Task: estimate the DFT (r2SCAN) result for AgGeTaO5 in C2/c.
Answer: bulk modulus 87.1 GPa

Q: What does DFT (r2SCAN) give for Fe4Ru8GaSi3 in #166?
A: The elastic constant C11 is 445 GPa, the elastic constant C12 is 174 GPa, the elastic constant C13 is 162 GPa, the elastic constant C33 is 456 GPa, the elastic constant C44 is 126 GPa and the elastic constant C14 is 15.5 GPa.

Task: estimate the DFT (r2SCAN) result for CuSi in #71.
Answer: nearest-neighbour spacing d(Si–Si) 2.40 Å and shortest Cu–Si bond length 2.43 Å

Task: estimate the DFT (r2SCAN) result for Fr3Ag2F9 in #164.
Answer: average electron effective mass 4.50 m_e

Task: estimate the DFT (r2SCAN) result for Y3Pt12Sn in #123.
Answer: electronic DOS at the Fermi energy 0.62 per eV per atom

Q: What does hybrid DFT (HSE06) give for C3H12Ga2N2Se7 in P21?
A: The calculated bandgap is 2.55 eV.

Q: What does hybrid DFT (HSE06) give for Pb2Rh2O7 in Fd-3m?
A: The calculated smallest direct gap is 1.27 eV, the calculated SOC-corrected band gap is 1.16 eV and the calculated lowest direct energy gap with spin–orbit effects is 1.26 eV.

Task: estimate the hybrid DFT (HSE06) result for CeThNi2Ge2 in #164.
Answer: magnitude of the largest Ce magnetic moment within atomic spheres 0.97 Bohr magnetons

Q: What does r2SCAN+rVV10 give for La4Sb2PSe in P2/m?
A: The cell volume per atom is 31.2 Å³ per atom.

Q: What does r2SCAN+rVV10 shifted to the HSE06 gap give for KTlCdSe2 in #12?
A: The refractive index at 589 nm for light polarized at 11° to a is 2.61, the b-axis refractive index at 589 nm is 2.66 and the refractive index at 23° from [001] at a wavelength of 589 nm is 2.83.

Task: estimate the DFT (r2SCAN) result for ZnAs in #8.
Answer: volume-normalized absorption cross section of a small nanosphere in water (400–700 nm) 6.8 μm²/μm³ and volume-normalized absorption cross section of a small nanosphere in water (700–1350 nm) 2.0 μm²/μm³

Q: What does r2SCAN+rVV10 give for Fr2LiEuAt6 in #225?
A: The electronic DOS at the Fermi energy is 0.76 per eV per atom.

Task: estimate the DFT (r2SCAN) result for Fe2GaAl in #139.
Answer: V_zz at the Fe nucleus -3.16 ×10²¹ V/m², EFG asymmetry (Fe) 0.00, V_zz at the Ga nucleus 0.36 ×10²¹ V/m², EFG asymmetry (Ga) 0.00, magnitude of e²qQ/h at the Ga site 1.49 MHz and highest-frequency Ga NQR line 0.747 MHz

Task: estimate the DFT (r2SCAN) result for Sr2Zn2In in #15.
Answer: elastic constant C11 62.2 GPa, elastic constant C12 19.9 GPa, elastic constant C13 24.5 GPa, elastic constant C22 63.7 GPa, elastic constant C23 21.8 GPa and elastic constant C33 69.9 GPa

Q: What does DFT (r2SCAN) give for Mg3Ga4 in #71?
A: The mean Bader atomic volume of magnesium is 6.8 Å^3 and the mean Bader atomic volume of gallium is 27.2 Å^3.

Task: estimate the DFT (r2SCAN) result for La2Ni3IrAs4 in P-4m2.
Answer: d ln μ/d ln V of the magnetic moment μ 1.24 and bulk modulus 130 GPa

Q: What does DFT (r2SCAN) give for Rb4Nb2Si8O23 in #2?
A: The energy separation between the two highest valence bands is 0.06 eV.

Task: estimate the DFT (r2SCAN) result for Li2YPuS4 in #10.
Answer: magnetic moment 0.62 Bohr magnetons per atom

Q: What does DFT (r2SCAN) give for ScZrGe in P-62m?
A: The largest sphere-integrated spin magnetic moment is 0.44 Bohr magnetons.

Q: What does DFT (r2SCAN) give for SrNb2O4 in #57?
A: The Pugh's ratio B/G is 2.00, the longitudinal speed of sound is 6.69 km/s, the shear wave velocity is 3.67 km/s, the average speed of sound is 4.09 km/s, the characteristic Debye temperature Θ is 513 K and the amorphous limit of the lattice thermal conductivity is 1.4 W/(m K).

Q: What does r2SCAN+U+rVV10 give for Tl2LaMnBr8 in #2?
A: The effective DOS N_v (T = 300 K) is 7.4e+19 cm^-3, the VB1–VB2 splitting in the spin channel of the VBM is 0.10 eV and the magnitude of the VBM offset between spin channels is 0.03 eV.

Task: estimate the r2SCAN+U result for SrCu2(BO3)2 in #140.
Answer: E_form -2.19 eV per atom

Task: estimate the r2SCAN+rVV10 result for PdSn4As2 in #12.
Answer: shortest Pd–Sn bond length 2.61 Å and shortest Sn–As bond length 2.65 Å

Q: What does DFT (r2SCAN) give for Zr4IrGa in #97?
A: The number of 4d electrons per zirconium atom in filled states is 3.0, the occupied Zr 4d band center relative to the Fermi level is -1.52 eV, the number of 5d electrons per iridium atom in filled states is 8.0, the occupied Ir 5d band center relative to the Fermi level is -3.28 eV, the number of 4s electrons per gallium atom in filled states is 1.1 and the occupied Ga 4s band center relative to the Fermi level is -6.93 eV.

Task: estimate the DFT (r2SCAN) result for BaNbF7 in #11.
Answer: magnitude of e²qQ/h at the Nb site 26.4 MHz and highest-frequency Nb NQR line 4.38 MHz

Task: estimate the r2SCAN shifted to the HSE06 gap result for YBiO4 in P21/c.
Answer: n(0) 2.22, optical dielectric constant 4.95, index of refraction n for 589 nm light 2.38, double refraction at long wavelengths 0.092, Δn at 589 nm 0.114 and photon energy at which the direct absorption coefficient reaches 1 μm⁻¹ 2.46 eV

Task: estimate the DFT (r2SCAN) result for LiCaMoO4Cl in #11.
Answer: energy separation between the two highest valence bands 0.03 eV

Task: estimate the DFT (r2SCAN) result for Pd6ZnSb in #123.
Answer: interband ε_2 averaged over 800–2500 nm 45

Q: What does DFT (r2SCAN) give for Pr3Ni6Si2 in #229?
A: The shortest Ni–Si bond length is 2.45 Å and the shortest Pr–Ni bond length is 2.88 Å.

Task: estimate the r2SCAN+rVV10 result for AgPd3Te6 in #146.
Answer: Drude plasma energy ħΩ_p 3.04 eV, RMS Fermi velocity 4.38 ×10⁵ m/s, λ × ρ_0 24.6 ×10⁻¹⁶ Ω m², smallest principal plasma frequency 2.88 eV, maximum Drude plasma frequency 3.34 eV and product of resistivity and electron mean free path along the most favourable axis 21.7 ×10⁻¹⁶ Ω m²

Task: estimate the DFT (r2SCAN) result for Sr2Ni4InSb3 in P-4m2.
Answer: wavelength of the dip in reflectivity 440 nm and reflectivity at the dip 28 %

Q: What does DFT (r2SCAN) give for Nd3FeGaSe7 in #173?
A: The m*_DOS (electrons) is 6.9 m_e, the N_c at 300 K is 4.6e+20 cm^-3, the energy of the next same-spin conduction band above the lowest conduction band is 0.20 eV, the valence-band hole effective mass is 3.9 m_e, the density of states effective mass of holes is 3.7 m_e and the effective DOS N_v (T = 300 K) is 1.8e+20 cm^-3.